DFT results

| Formula | Space group | Functional | Remark | Phonon thermal conductivity along the c-axis at 300 K [W/m-K] |
|---|---|---|---|---|
| ordered Al0.5Ga0.5P | P-4m2, tetragonal | PBEsol | doubtful | 37.88 |
| Sc2AlN3 | P-3m1 | PBEsol | doubtful | 22.41 |